{"formula": "Sn4CaTe5(110) slab", "sg": "I4/mmm", "xc": "r²SCAN+rVV10", "E_surf [J/m²]": 0.33}
{"formula": "Zn4HgSr(21-32) slab", "sg": "P-6m2", "xc": "DFT-r2SCAN", "E_surf [J/m²]": 0.82}
{"formula": "Ti4AlBe3N7(01-15) slab", "sg": "P3m1", "xc": "DFT-r2SCAN", "E_surf [J/m²]": 1.98}
{"formula": "Ni2CaSi2(105) slab", "sg": "I4/mmm", "case": "no spin", "xc": "DFT-r2SCAN", "E_surf [J/m²]": 1.42}
{"formula": "ordered ScTe0.5Se0.5(01-15) slab", "sg": "R3m", "xc": "DFT-r2SCAN", "E_surf [J/m²]": 0.61}
{"formula": "GaIn8Ag3(120) slab", "sg": "C2", "xc": "DFT-r2SCAN", "E_surf [J/m²]": 0.59}
{"formula": "Sn4BiPTe4(31-2) slab", "sg": "Cm", "xc": "DFT-r2SCAN", "E_surf [J/m²]": 0.26}
{"formula": "GaAl4Sb5", "sg": "Imm2", "case": "(100) surface", "xc": "r²SCAN+rVV10", "E_surf [J/m²]": 0.75}